Relaxed structures from a DFT study of interstitial Li at the P core of the 30° Shockley partial in GaP (F-43m)

They can include metastable forms and reference structures, such as a clean host or a free molecule. Learned potentials proposed many of the starting structures, and made any amorphous part.

The host after the guest has left (288 Ga and 288 P atoms), relaxed in r2SCAN:
576
Lattice="20.6184 -18.908 0.9328 19.5518 18.908 -0.8187 0 0 15.4207" pbc="T T T"
P 12.023 9.053 -0.339
Ga 27.633 9.833 -0.282
P 16.534 5.893 -0.175
Ga 25.448 6.667 -0.199
P 18.745 9.03 -0.154
P 25.421 9.026 -0.202
Ga 14.267 9.829 -0.221
P 14.292 12.194 -0.193
Ga 16.59 3.533 -0.113
Ga 23.288 3.524 -0.098
P 23.228 5.882 -0.148
Ga 18.767 6.669 -0.144
Ga 20.974 9.809 -0.148
P 20.98 12.172 -0.11
Ga 16.533 12.97 -0.119
Ga 23.202 12.956 -0.137
P 23.238 15.321 -0.053
Ga 14.468 0.393 0.032
P 16.592 15.331 -0.031
Ga 18.827 16.13 0
P 12.239 -0.406 0.107
Ga 12.422 -2.76 0.231
Ga 25.825 -2.749 0.224
P 28.177 -6.658 0.391
Ga 10.258 -5.888 0.422
P 10.204 -3.501 0.403
P 30.438 -3.44 0.389
Ga 30.418 -5.825 0.482
P 8.067 -6.728 0.565
Ga 5.91 -2.818 0.709
Ga 32.71 -2.696 0.831
P 6.05 -0.454 0.989
Ga 3.864 0.408 0.989
P 39.616 -0.41 1.096
Ga 37.428 0.402 1.139
P 32.899 -0.352 1.241
P 4.08 2.77 1.197
Ga 6.332 3.57 1.298
Ga 33.179 3.602 1.445
P 6.394 5.927 1.36
P 33.21 5.953 1.474
Ga 8.65 6.68 1.509
P 10.948 2.683 1.649
P 30.967 2.88 1.609
Ga 28.767 6.71 1.6
P 28.754 9.053 1.612
Ga 10.903 9.873 1.561
Ga 13.198 3.515 1.733
P 13.157 5.883 1.662
P 26.564 5.89 1.719
Ga 15.4 6.672 1.737
P 15.389 9.037 1.718
Ga 24.304 9.794 1.735
P 17.732 2.746 1.826
P 24.404 2.739 1.834
Ga 19.953 3.526 1.84
Ga 26.617 3.529 1.773
P 19.89 5.884 1.788
Ga 22.114 6.661 1.781
P 22.083 9.019 1.774
Ga 17.626 9.817 1.771
P 24.294 12.149 1.772
P 17.642 12.18 1.808
Ga 19.873 12.964 1.827
P 15.674 -0.405 1.927
P 28.897 -0.39 1.878
Ga 17.873 0.389 1.93
Ga 24.524 0.38 1.929
P 19.922 15.327 1.912
Ga 22.144 16.129 1.895
P 22.306 -0.409 1.958
P 18.017 -16.138 2.133
Ga 20.239 -15.338 2.111
P 13.572 -3.57 2.13
P 20.223 -3.546 2.088
Ga 15.774 -2.763 2.079
Ga 22.45 -2.766 2.099
Ga 11.177 0.361 2.104
P 20.304 -12.978 2.178
Ga 15.874 -12.182 2.222
Ga 22.533 -12.188 2.199
P 15.872 -9.824 2.233
P 22.555 -9.828 2.213
Ga 18.093 -9.045 2.199
P 18.063 -6.685 2.169
P 24.781 -6.684 2.224
Ga 13.617 -5.928 2.212
Ga 20.289 -5.906 2.164
P 26.976 -3.531 2.195
Ga 29.211 -2.707 2.238
Ga 30.956 0.622 2.243
Ga 11.425 -9.087 2.312
Ga 24.791 -9.044 2.265
P 11.411 -6.739 2.289
Ga 27.019 -5.89 2.291
P 29.288 -9.849 2.399
P 31.542 -6.656 2.446
Ga 6.958 -5.995 2.518
Ga 9.163 -2.902 2.457
P 6.961 -3.651 2.599
Ga 33.796 -5.904 2.658
P 33.851 -3.542 2.745
Ga 36.118 -2.773 2.843
P 2.726 -0.407 2.884
Ga 0.537 0.405 2.928
Ga 7.081 0.412 2.911
P 9.168 -0.61 3.137
P 36.365 -0.416 3.065
Ga 34.167 0.363 3.15
P 7.469 2.74 3.22
P 34.264 2.754 3.334
Ga 32.1 6.733 3.416
Ga 9.768 3.472 3.498
Ga 29.895 3.69 3.546
P 9.775 5.857 3.467
P 29.866 6.013 3.534
P 12.023 9.055 3.513
Ga 12.018 6.677 3.56
Ga 14.268 9.834 3.634
Ga 27.639 9.782 3.563
P 14.379 2.746 3.684
P 27.733 2.753 3.694
Ga 16.604 3.541 3.733
P 16.54 5.897 3.676
P 23.229 5.877 3.707
Ga 18.771 6.672 3.709
Ga 25.448 6.661 3.654
P 18.746 9.03 3.699
P 25.418 9.014 3.651
Ga 20.974 9.808 3.706
P 14.291 12.202 3.664
P 20.977 12.168 3.743
Ga 23.199 12.944 3.714
Ga 16.535 12.976 3.741
Ga 27.803 0.371 3.819
P 21.071 2.736 3.78
Ga 23.287 3.518 3.758
P 16.597 15.338 3.837
P 23.225 15.305 3.791
P 12.484 -0.45 3.898
P 18.973 -0.402 3.888
P 25.604 -0.407 3.894
Ga 14.633 0.398 3.856
Ga 21.189 0.378 3.879
Ga 18.841 16.135 3.862
P 21.342 -16.137 4.031
P 16.884 -3.544 4.023
Ga 19.1 -2.759 4.005
Ga 16.92 -15.348 4.081
Ga 23.579 -15.337 4.054
P 16.973 -12.983 4.139
P 23.651 -12.977 4.128
Ga 19.196 -12.197 4.116
P 19.206 -9.834 4.129
Ga 21.435 -9.052 4.139
P 14.729 -6.692 4.145
P 21.413 -6.691 4.105
Ga 16.946 -5.904 4.096
Ga 23.645 -5.911 4.138
P 23.585 -3.552 4.054
Ga 12.5 -2.818 4.075
Ga 25.816 -2.756 4.088
Ga 25.893 -12.194 4.21
P 12.538 -9.826 4.244
P 25.923 -9.828 4.208
Ga 14.757 -9.048 4.17
P 28.177 -6.659 4.245
P 10.359 -3.768 4.237
P 30.447 -3.439 4.24
Ga 28.167 -9.036 4.3
Ga 10.327 -6.084 4.264
Ga 30.419 -5.826 4.336
P 8.09 -6.788 4.399
Ga 5.879 -2.815 4.537
Ga 32.739 -2.73 4.676
P 5.929 -0.44 4.731
Ga 31.014 0.62 4.725
Ga 3.796 0.422 4.834
P 39.657 -0.406 4.991
Ga 37.434 0.396 5.038
P 4.084 2.77 5.043
P 33.066 -0.41 5.087
Ga 6.351 3.541 5.141
P 6.402 5.902 5.212
Ga 33.194 3.61 5.278
P 33.214 5.958 5.325
P 9.269 -0.638 5.387
P 30.997 2.866 5.426
Ga 8.651 6.678 5.359
Ga 10.902 9.87 5.415
P 10.997 2.707 5.468
P 13.171 5.901 5.508
Ga 28.761 6.72 5.49
P 28.749 9.061 5.492
Ga 13.223 3.539 5.571
Ga 26.61 3.533 5.611
P 19.889 5.883 5.644
P 26.56 5.893 5.577
Ga 15.41 6.682 5.588
Ga 22.113 6.66 5.635
P 15.396 9.044 5.571
P 22.084 9.018 5.628
Ga 17.633 9.82 5.625
Ga 24.306 9.792 5.59
P 24.303 12.148 5.619
P 29.063 -0.342 5.724
Ga 11.339 0.377 5.741
P 17.726 2.745 5.685
P 24.4 2.739 5.692
Ga 19.951 3.525 5.698
P 17.652 12.182 5.662
Ga 19.884 12.966 5.682
P 15.661 -0.402 5.834
P 22.294 -0.41 5.83
Ga 17.869 0.389 5.816
Ga 24.5 0.381 5.808
P 19.945 15.331 5.769
Ga 22.177 16.12 5.752
P 20.223 -3.546 5.95
P 18.023 -16.141 5.998
Ga 20.251 -15.349 5.978
P 20.31 -12.986 6.041
P 18.063 -6.685 6.03
Ga 20.287 -5.905 6.023
P 13.577 -3.573 6.023
P 26.995 -3.518 6.049
Ga 15.779 -2.762 5.952
Ga 22.448 -2.766 5.96
Ga 15.875 -12.178 6.077
Ga 22.545 -12.205 6.066
P 15.871 -9.823 6.093
P 22.561 -9.84 6.074
Ga 24.8 -9.059 6.131
Ga 18.092 -9.043 6.057
P 24.79 -6.691 6.084
Ga 13.619 -5.932 6.085
Ga 27.027 -5.884 6.146
Ga 9.215 -2.932 6.091
Ga 29.236 -2.677 6.087
Ga 11.429 -9.1 6.206
P 11.419 -6.758 6.207
P 29.287 -9.852 6.251
P 31.539 -6.658 6.301
Ga 6.977 -6.023 6.334
P 7.011 -3.686 6.365
Ga 7.341 0.356 6.428
Ga 33.791 -5.904 6.521
P 33.839 -3.541 6.62
Ga 36.101 -2.763 6.704
P 2.864 -0.426 6.807
Ga 0.629 0.395 6.83
P 36.287 -0.4 6.941
P 7.54 2.671 7.029
Ga 34.073 0.426 7.056
P 34.248 2.792 7.197
Ga 9.793 3.479 7.32
P 9.786 5.86 7.309
Ga 32.1 6.707 7.279
Ga 29.899 3.58 7.384
P 29.881 5.937 7.385
Ga 12.024 6.678 7.41
P 12.026 9.055 7.367
Ga 27.63 9.824 7.427
P 14.351 2.75 7.541
P 27.713 2.766 7.542
P 16.534 5.893 7.531
Ga 25.447 6.663 7.511
P 25.418 9.021 7.508
Ga 14.271 9.83 7.488
P 14.296 12.194 7.517
Ga 27.876 0.414 7.618
P 21.071 2.738 7.638
Ga 16.589 3.533 7.591
Ga 23.289 3.523 7.615
P 23.227 5.881 7.564
Ga 18.768 6.671 7.565
P 18.749 9.033 7.555
Ga 20.979 9.813 7.561
P 20.994 12.178 7.597
Ga 16.538 12.97 7.591
Ga 23.222 12.96 7.567
P 23.292 15.334 7.64
P 12.276 -0.43 7.744
P 25.659 -0.397 7.726
Ga 14.498 0.398 7.725
Ga 21.184 0.38 7.746
P 16.602 15.33 7.679
Ga 18.842 16.124 7.71
P 18.973 -0.404 7.759
P 21.379 -16.145 7.896
Ga 23.624 -15.364 7.924
Ga 16.918 -15.342 7.939
P 16.886 -3.548 7.889
P 23.592 -3.546 7.908
Ga 12.435 -2.791 7.929
Ga 19.101 -2.761 7.867
Ga 25.824 -2.749 7.937
P 16.97 -12.978 7.995
P 23.673 -13.001 7.998
Ga 19.194 -12.194 7.97
P 19.205 -9.831 7.985
Ga 14.755 -9.054 8.032
Ga 21.435 -9.05 7.991
P 14.729 -6.697 8.012
P 21.415 -6.688 7.96
Ga 16.945 -5.907 7.958
Ga 23.648 -5.907 7.99
Ga 25.924 -12.244 8.087
P 12.542 -9.851 8.118
P 25.935 -9.864 8.072
P 28.174 -6.667 8.101
Ga 10.277 -5.955 8.116
P 10.24 -3.593 8.085
P 30.434 -3.444 8.099
Ga 28.168 -9.045 8.157
Ga 30.415 -5.83 8.192
P 8.064 -6.739 8.271
Ga 6.006 -2.882 8.338
Ga 32.705 -2.698 8.541
P 6.623 -0.574 8.454
Ga 4.078 0.377 8.749
P 39.639 -0.416 8.809
Ga 37.442 0.402 8.85
P 32.888 -0.354 8.949
P 4.174 2.731 8.915
Ga 6.461 3.398 9.037
P 6.449 5.811 9.085
Ga 33.175 3.603 9.16
P 33.208 5.954 9.195
Ga 8.668 6.666 9.217
P 10.92 2.73 9.334
P 30.964 2.881 9.321
Ga 28.764 6.721 9.316
P 28.747 9.067 9.333
Ga 10.906 9.87 9.269
Ga 13.188 3.518 9.434
P 13.155 5.888 9.366
P 26.564 5.894 9.432
Ga 15.399 6.672 9.444
P 15.392 9.038 9.427
Ga 24.295 9.782 9.446
Ga 10.989 0.384 9.53
P 17.715 2.744 9.538
P 24.405 2.741 9.547
Ga 26.617 3.532 9.485
P 19.883 5.879 9.499
Ga 22.107 6.655 9.492
P 22.076 9.012 9.485
Ga 17.63 9.817 9.48
P 24.279 12.133 9.485
P 17.65 12.181 9.517
Ga 19.884 12.964 9.535
P 8.608 -0.592 9.62
P 28.894 -0.392 9.589
Ga 24.528 0.382 9.645
Ga 19.942 3.522 9.552
P 19.947 15.328 9.617
Ga 22.182 16.118 9.598
P 15.612 -0.401 9.664
P 22.312 -0.408 9.681
Ga 17.831 0.389 9.659
P 18.03 -16.139 9.843
Ga 20.256 -15.345 9.824
P 20.226 -3.546 9.809
Ga 15.752 -2.759 9.798
Ga 22.452 -2.764 9.815
P 20.311 -12.984 9.888
Ga 15.871 -12.181 9.937
Ga 22.542 -12.199 9.91
P 22.56 -9.837 9.922
Ga 18.091 -9.043 9.914
P 18.064 -6.684 9.889
P 24.785 -6.695 9.933
Ga 13.602 -5.913 9.934
Ga 20.289 -5.904 9.879
P 13.545 -3.552 9.864
P 26.976 -3.536 9.906
Ga 29.21 -2.709 9.949
P 15.87 -9.823 9.953
Ga 11.415 -9.065 10.045
Ga 24.798 -9.058 9.973
P 11.391 -6.71 10.036
Ga 27.02 -5.896 10.001
Ga 9.064 -2.887 10.027
Ga 30.951 0.623 9.953
P 29.292 -9.861 10.106
P 31.542 -6.659 10.154
Ga 6.936 -6.018 10.231
P 6.906 -3.686 10.318
Ga 33.796 -5.905 10.366
P 33.851 -3.544 10.452
Ga 36.119 -2.776 10.548
P 2.819 -0.42 10.575
Ga 0.593 0.403 10.613
P 36.356 -0.418 10.76
Ga 34.16 0.361 10.851
P 34.265 2.751 11.041
P 7.598 2.701 11.085
Ga 32.096 6.746 11.133
Ga 9.818 3.532 11.249
P 9.807 5.897 11.185
P 29.865 6.018 11.246
P 12.034 9.071 11.224
Ga 29.895 3.694 11.257
Ga 12.04 6.7 11.274
Ga 14.276 9.843 11.344
Ga 27.633 9.811 11.284
P 14.334 2.748 11.396
P 27.734 2.755 11.405
Ga 16.575 3.527 11.444
P 16.527 5.888 11.388
P 23.228 5.879 11.418
Ga 18.761 6.664 11.42
Ga 25.448 6.667 11.366
P 18.742 9.025 11.411
P 25.417 9.022 11.364
Ga 20.97 9.804 11.418
P 14.296 12.209 11.373
Ga 23.195 12.942 11.431
Ga 16.539 12.979 11.448
P 12.167 -0.407 11.537
Ga 14.419 0.389 11.531
Ga 27.806 0.372 11.531
P 21.065 2.737 11.49
Ga 23.284 3.519 11.469
P 20.974 12.165 11.457
P 16.602 15.34 11.541
P 23.218 15.303 11.517
P 18.95 -0.402 11.602
P 25.609 -0.407 11.606
Ga 7.844 0.374 11.564
Ga 21.174 0.379 11.592
Ga 18.846 16.135 11.563
P 21.376 -16.141 11.736
P 16.867 -3.538 11.738
Ga 19.088 -2.758 11.717
Ga 23.622 -15.355 11.766
Ga 16.92 -15.35 11.786
P 16.975 -12.985 11.846
P 23.671 -12.992 11.828
Ga 19.196 -12.197 11.821
P 19.208 -9.835 11.836
Ga 21.436 -9.052 11.842
P 21.416 -6.692 11.813
Ga 16.937 -5.897 11.809
Ga 23.648 -5.911 11.842
P 23.59 -3.553 11.763
Ga 12.403 -2.759 11.769
Ga 25.82 -2.757 11.799
Ga 25.921 -12.227 11.903
P 25.934 -9.852 11.907
Ga 14.751 -9.036 11.884
P 14.718 -6.679 11.862
P 10.225 -3.592 11.934
P 30.448 -3.442 11.949
P 12.531 -9.808 11.967
Ga 28.172 -9.045 12.008
P 28.179 -6.666 11.954
Ga 10.268 -5.947 11.972
Ga 30.421 -5.829 12.045
P 8.066 -6.751 12.133
Ga 5.863 -2.795 12.29
Ga 32.739 -2.731 12.384
Ga 31.014 0.62 12.434
Ga 3.816 0.438 12.548
P 5.938 -0.441 12.604
P 39.648 -0.403 12.656
Ga 37.428 0.396 12.72
P 33.066 -0.412 12.793
P 4.101 2.785 12.77
Ga 6.37 3.572 12.895
P 6.405 5.927 12.934
Ga 33.195 3.608 12.983
P 33.217 5.956 13.029
P 30.999 2.865 13.133
Ga 8.66 6.683 13.082
Ga 10.906 9.874 13.128
P 10.996 2.744 13.218
P 13.173 5.912 13.228
Ga 28.763 6.729 13.2
P 28.747 9.073 13.203
Ga 26.611 3.537 13.32
Ga 13.219 3.553 13.307
P 26.562 5.898 13.287
Ga 15.41 6.686 13.304
Ga 22.109 6.659 13.345
P 15.396 9.046 13.283
P 22.082 9.018 13.34
Ga 17.631 9.82 13.337
Ga 24.304 9.798 13.303
P 24.297 12.156 13.34
P 29.066 -0.342 13.435
P 17.708 2.743 13.391
P 24.401 2.741 13.4
Ga 19.939 3.519 13.407
P 19.883 5.879 13.354
P 17.647 12.181 13.373
Ga 19.876 12.965 13.394
P 9.039 -0.422 13.524
P 15.553 -0.394 13.504
P 22.296 -0.411 13.532
Ga 11.192 0.407 13.533
Ga 17.795 0.386 13.501
Ga 24.501 0.382 13.516
P 19.927 15.328 13.481
Ga 22.149 16.132 13.467
P 18.024 -16.142 13.698
Ga 20.252 -15.347 13.674
P 20.312 -12.985 13.74
P 18.065 -6.685 13.734
Ga 20.288 -5.905 13.728
P 13.518 -3.534 13.711
P 20.223 -3.547 13.654
Ga 22.448 -2.767 13.666
Ga 15.732 -2.749 13.65
Ga 15.877 -12.178 13.783
Ga 22.545 -12.2 13.758
P 15.874 -9.823 13.797
P 22.563 -9.836 13.773
Ga 24.801 -9.053 13.82
Ga 18.094 -9.043 13.763
P 24.792 -6.687 13.784
Ga 13.591 -5.897 13.787
P 26.999 -3.518 13.758
Ga 29.239 -2.677 13.797
Ga 11.41 -9.043 13.91
P 11.377 -6.68 13.905
Ga 27.03 -5.884 13.853
Ga 9.112 -2.765 13.852
P 29.292 -9.848 13.967
P 31.541 -6.655 14.013
Ga 6.959 -5.973 14.079
Ga 33.794 -5.902 14.231
P 6.959 -3.626 14.153
P 33.841 -3.54 14.328
Ga 36.103 -2.761 14.41
P 2.75 -0.404 14.463
Ga 0.56 0.405 14.503
P 36.291 -0.397 14.638
Ga 7.111 0.399 14.56
Ga 34.076 0.424 14.759
P 7.468 2.741 14.831
P 34.25 2.79 14.902
P 9.777 5.851 15.042
Ga 32.101 6.711 14.975
Ga 9.765 3.459 15.074
Ga 29.902 3.578 15.092
P 29.885 5.934 15.089
Ga 12.017 6.675 15.131
Ga 27.878 0.414 15.327
P 14.357 2.749 15.261
P 21.07 2.737 15.343
P 27.714 2.766 15.25
P 18.96 -0.404 15.431
P 25.66 -0.397 15.434
Ga 21.175 0.379 15.437
P 21.351 -16.136 15.598
Ga 16.918 -15.343 15.642
Ga 23.587 -15.333 15.624
P 16.876 -3.545 15.575
P 23.593 -3.547 15.613
Ga 19.093 -2.761 15.564
P 16.973 -12.979 15.7
P 23.655 -12.973 15.696
Ga 19.196 -12.194 15.674
P 19.208 -9.832 15.689
Ga 14.756 -9.051 15.73
Ga 21.437 -9.049 15.695
P 14.725 -6.692 15.698
P 21.416 -6.688 15.665
Ga 16.942 -5.905 15.655
Ga 23.65 -5.907 15.694
Ga 25.895 -12.183 15.774
P 12.542 -9.845 15.8
P 25.924 -9.821 15.772
Ga 28.168 -9.033 15.867
